Computed values

Task: estimate the DFT (PBEsol) result for SrCdF4 (I41/a).
Answer: static dielectric constant κ 10.5

Task: estimate the DFT (PBEsol) result for AgSe3SrY (Cmcm, No. 63).
Answer: static dielectric constant κ 18.0